Computed values

monoclinic PdAuO2 (C2/m, no. 12), 197Au Mössbauer spectrum
functional: r²SCAN
gold quadrupole splitting Δ: -2.51 mm/s
Vzz at the Au nucleus: -23.7 ×10²¹ V/m²
electric field gradient asymmetry η at the gold nucleus: 0.03

MnPt2Au (P4/mmm), 197Au Mössbauer spectrum
functional: r²SCAN
gold quadrupole splitting Δ: -0.99 mm/s
Vzz at the Au nucleus: -9.33 ×10²¹ V/m²
electric field gradient asymmetry η at the gold nucleus: 0.00